Computed values

crystal	space group	case	theory	remark	surface energy γ [J/m2]
GaSiO₃ (11-20) surface	P-31m	t_film = 9.4 Å	WC	doubtful: it includes the strain energy of another functional's geometry	1.30
Ca₂PdAu (1 1 0) surface	Fm-3m	t_film = 5.0 Å	PET-OMAD-S (machine-learned potential)	-	0.58
CoNi₂Cu (11-20) surface	R-3m	t_film = 7.4 Å	EAM (force field)	-	2.01
CaMnSb2	P4/nmm	(101) surface, 7.9 Å film	MACE-MPA-0 (machine-learned potential)	not the ground state	0.48
Pt₃Au₂Cu₄ (1 0 0) surface	C2/m	t_film = 4.0 Å	DFT (PBEsol)	-	1.93
LaLuO₃ (11-20) surface	P6₃/mmc	t_film = 5.7 Å	DFT (PBEsol)	-	1.16
KScSe₂ (11-20) surface	R3m	t_film = 9.8 Å	optB88-vdW	doubtful: it includes the strain energy of another functional's geometry	0.65
Zr₃GeO (1 1 0) surface	Cmcm	t_film = 13.4 Å	HSE06 hybrid DFT	doubtful: it includes the strain energy of another functional's geometry	1.94
Sc2InN3	P4/nmm	(100) surface, 4.8 Å film	SevenNet-0 (machine-learned potential)	-	2.20
MgYPd	P-62m	(10-10) surface, 6.4 Å film	r2SCAN+D3(BJ)-ATM	-	1.38
Hf₂NbMoC₄ (11-20) surface	R3m	t_film = 6.4 Å	r2SCAN meta-GGA	-	3.19
Ti4Co5Ag	P4/mmm	(110) surface, 6.3 Å film	r2SCAN meta-GGA	-	2.05
PbSn₂Te₃ (0 1 0) surface	Immm	t_film = 9.5 Å	r2SCAN meta-GGA	-	0.24
Ba₃In₂Bi₄ (0 1 0) surface	C2/m	t_film = 9.8 Å	r2SCAN meta-GGA	-	0.53
TiAl₂ (1 0 0) surface	Pmmn	t_film = 7.7 Å	WC	doubtful: it includes the strain energy of another functional's geometry	1.57
Y₄Au₃Zn (1 1 0) surface	P4/mmm	t_film = 5.0 Å	r2SCAN+SOC	doubtful: it includes the strain energy of another functional's geometry	1.11